clean NiSi(010) surface (indexed in Pnma with b as the shortest axis), C atom (in C8H24N4Ta; bonded to 3 H and N; one of 8 alike) of reacted Ta(NMe2)5 (split into C8H24N4Ta (on Ni and Si) and C2H6N (on Ni and Si)), θ = 0.44 nm⁻²; r2SCAN ΔSCF on r2SCAN+rVV10 geometries (remark: not checked against measurements; the thin slab distorts; the surface is metastable, as it has a lower form; other products may be lower; a charge-transfer final state, so the main line may lie higher); C 1s XPS chemical shift vs. C bonded to 3 H and N in gas-phase Ta[N(CH3)2]5 (adsorbate-free surface work function added): 0.44 eV; final-state (screening) part of the C 1s shift (relative to C bonded to 3 H and N in gaseous Ta(NMe2)5, after adding the adsorbate-free surface's work function): -1.50 eV
zinc blende gallium monophosphide (F-43m, #216), Se_P, charge +1, atom: Ga with 3 P at 2.34 Å and 1 Se at 2.52 Å, 2.5 Å from the defect; PBEsol ΔSCF on r2SCAN geometries (remark: such values missed their lab check, which had only other elements; one k-point can split like atoms by about 0.3 eV); Ga 2p core-electron binding energy shift (ΔCEBE) relative to the pristine lattice: 0.57 eV
added argon atom in amorphous TaN, in one cell, at the highest saddle of the easiest endless path, with nearby atoms Ta 2.41, Ta 2.43, N 2.45, Ta 2.47, N 2.48, N 2.56, Ta 2.57, N 2.60 Å away, without zero-point energy; RPBE on rescaled r2SCAN geometries (remark: not checked against measurements; a saddle's energy may be too low, if the glass itself settled; for H in metallic glasses such barriers are mostly above the measured ones; a learned potential made the glass); activation energy of permeability per atom relative to Ar gas: 8.86 eV; activation barrier for diffusion: 5.04 eV
the reaction RhCl3* → RhCl2* + Cl* on Al/Rh-terminated RhAl(110) precovered with 5.9 Cl per nm², 1.01 nm² cell; RPBE//rev-vdW-DF2 (remark: the saddle has no imaginary mode on a rigid slab; any barrier to entering the layer is left out); TS energy vs. gas-phase reactant: -1.11 eV
zinc blende indium monoarsenide, La_In, charge state q = 0; PBEsol (partly with r2SCAN force constants) + T-matrix (remark: not checked against measurements; from a small supercell, whose images affect the defect strongly; the host's gap nearly or wholly closes in this functional); lowest frequency of resonant phonon scattering, identified from phase shifts, sharp or broad: 0.85 THz
Rh_i in amorphous La2O3, lowest-energy site per supercell, averaged over supercells; r2SCAN+rVV10 on r2SCAN geometries (remark: not checked against measurements; a learned potential made the glass); E(3+/2+) - E_VBM: 0.77 eV; E(2+/+) - E_VBM: 1.29 eV; E(+/−) - E_VBM: 2.37 eV
am-SiO2 with a surface OH concentration of 4.1 per nm², C atom (in C2H6NSb; bonded to 3 H and N; one of 2 alike) of the adsorbed product of the step O-H* + O-Sb(NMe2)2* → (O)2Sb(NMe2)* + HNMe2 (earlier: Sb(NMe2)3 binds at O-H and loses NMe2 as HNMe2), θ = 0.69 nm⁻²; HSE06 ΔSCF on r2SCAN+rVV10 geometries (remark: its lab check passed, but had no case like this; one small patch, and a learned potential made the glass; the surface is metastable, as it has a lower form; the product may have lower forms; less sure, as electrons probably drifted into a level that the hole pulls down); C 1s core-level binding energy (CLBE, from the surface's pre-adsorption vacuum level, aligned to one measured peak): 291.12 eV
SiH2I2(a) → SiHI2(a) + H(a) on Si-terminated NiSi2(111) predosed to a coverage of 15.6 Ni atoms/nm², periodic surface cell of 1.15 square nanometres; rev-vdW-DF2 (remark: this method missed its lab check on clean surfaces' barriers); reverse activation energy relative to the separately adsorbed products: 0.03 eV; TS energy vs. gas-phase reactant: -2.58 eV
O interstitial near the amorphous Al2O3/amorphous In3GaZn2O8 interface, site 2.2 Å deep on the a-Al2O3 side of interface 1, coordination 1 Al + 1 In + 1 O for q = +2, 2 Al + 1 In for q = -2; HSE (remark: one site in one model; not converged with the cell's size; this method missed its lab check); spacing of the (q/q−1) and (q+1/q) charge transition levels, U_eff = ε(q/q−1) − ε(q+1/q), at q = 0: 0.84 eV
amorphous oxide of Ga and Zn in the atomic ratio 1:1, Zn atom (bonded to 4 O; to 5 O without the defect; 2.30 Å from the defect) at an O vacancy holding one H (charge +1; as H on metal; the missing O was bonded to 1 Ga and 2 Zn; nearest metals Zn at 2.0 Å, Ga at 2.1 Å, Zn at 2.3 Å, Ga at 2.9 Å and Ga at 3.2 Å); r²SCAN (remark: such values missed their lab check; a learned potential made the glass); electric quadrupole interaction constant C_Q(⁶⁷Zn): 14.6 MHz; electric field gradient asymmetry parameter: 0.87
amorphous In-Zn oxide (In:Zn = 1:5), O atom (bonded to 1 In and 3 Zn; 2.61 Å from the defect) at interstitial H (charge +1; as a hydroxyl; nearest metals Zn at 2.4 Å, Zn at 2.4 Å, Zn at 2.5 Å, Zn at 2.8 Å and Zn at 2.8 Å); r²SCAN (remark: such values missed their lab check; a learned potential made the glass); oxygen-17 quadrupolar coupling C_Q: -2.46 MHz; electric field gradient asymmetry parameter: 0.56
a-InGaZnO (In:Ga:Zn = 3:2:1), O atom (bonded to 2 In and 2 Ga; to 2 In and 1 Ga without the defect; 2.73 Å from the defect) at interstitial H (charge -1; as H on metal; nearest metals Zn at 1.8 Å, In at 1.8 Å, In at 2.7 Å, Zn at 3.3 Å and Zn at 3.3 Å); HSE06 on r2SCAN geometries (remark: such values missed their lab check; a learned potential made the glass; usually not the lowest form at this charge; the sign means little, as η is near 1); oxygen-17 quadrupolar coupling C_Q: 2.75 MHz
(0001) surface of ruthenium carrying 1.0 I per nm² on the terrace, etch step *Ru + *I → RuI(g) (the Ru is an adatom, and takes I from the terrace), in-plane supercell area: 1.01 nm2; rev-vdW-DF2//r2SCAN+rVV10 (remark: not checked against measurements; its electronic state is in doubt; the open-shell product is less sure; the products lie above the transition state; the saddle covers only part of the step); Ea,overall (largest rise from any state to a later one, incl. desorption): 6.28 eV
6-layer MoS2 stack with AbA CaC AbA BcB AbA BcB stacking, atomic planes listed from the bottom, A/B/C for anions and a/b/c for cations; HSE06-D3(BJ) on r2SCAN+rVV10 geometries (remark: not checked against measurements); electrostatic potential offset between vacuum plateaus (top minus bottom): -51.6 mV; 2D sheet polarization normal to the plane (positive toward the top): -0.457 pC/m
amorphous oxide of In and Ga in the atomic ratio 3:1, O atom (bonded to 2 In and 2 Ga; 2.74 Å from the defect) at an O vacancy (charge +2; the missing O was bonded to 3 In; nearest metals In at 2.4 Å, In at 2.6 Å, In at 2.8 Å, In at 2.8 Å and Ga at 2.9 Å); r²SCAN (remark: not checked against measurements; a learned potential made the glass; without the cell's charged background, about 0.2 eV higher per unit of positive charge; with the core hole its sign may differ); initial-state O 1s core-level shift (CLS) from the mean O binding energy in the defect-free film: 0.76 eV; initial-state oxygen 1s core-electron binding energy minus that of the same atom without the defect: 0.23 eV
InGaZnO4 (R3m) containing 1.4×10²¹ cm⁻³ of P_Zn defects (11.1% of Zn sites), gallium and zinc occupying different crystal layers, neutral dopant superlattice, r2SCAN cell parameters of the undoped host, site symmetry m (Cs), SOC excluded; r²SCAN (remark: the same calculation in HSE06 missed its lab check; the host is distorted throughout the cell; another form is close in energy, and other methods may prefer it); shift of the absorption onset to higher energy on filling the rigid bands of the undoped host with as many electrons: 1.350 eV; optical effective mass of the undoped host in the rigid-band approximation at the same electron concentration: 0.467 m_0; unscreened plasma frequency ħω_p (rigid-band model of the undoped host, same electron density): 2.01 eV